ordered Hf₀.₅Ti₀.₅Si(010) surface in #11, 3.7 Å thin film by DFT-PBE => surface energy 1.89 J/m2
ordered CdS₀.₅Se₀.₅(100) surface in #129, 10.0 Å thin film by DFT-r2SCAN => surface energy 0.66 J/m2
Al₆NbTi(010) surface in #12, 5.8 Å thin film by DFT-PBE => surface energy 1.90 J/m2
HfTi3N2 in Amm2, (010) surface, 13.9 Å film by DFT-PBEsol => surface energy 2.42 J/m2